Computed values

Compound & System & Theory & Remark & Result \\
\hline
Zr2Al2O7 in the amorphous state & reaction Zr-O + H2 → Zr-H + H-O of one molecule with one Zr-O bond, at one 2 Å Zr–O bond chosen for a low-energy product, with the attacked Zr bonded to 6 O and the leaving O bonded to 3 Zr at 103° and 126° to the bond, in the product & r²SCAN+rVV10 & a learned potential made the glass; other bonds change too; the attacked bond doesn't fully break & Bader effective charge of the Zr being attacked 2.57 e; Bader charge q(O) of the leaving atom -1.36 e; atoms-in-molecules (AIM) net charge of the molecule's attacking hydrogen -0.56 e; q_Bader(transferred H) 0.66 e \\
ZrO2 in the amorphous state & reaction Zr-O + H2S → Zr-SH + H-O of one molecule with one Zr-O bond, at one 2.23 Å bond picked for a low transition state, with the attacked Zr bonded to 6 O, and the leaving O to 4 Zr at angles of 96°, 100° and 121° to the bond, before the molecule comes & r²SCAN+rVV10 & a learned potential made the glass & Bader effective charge of the Zr being attacked 2.66 e; Bader charge q(O) of the leaving atom -1.35 e \\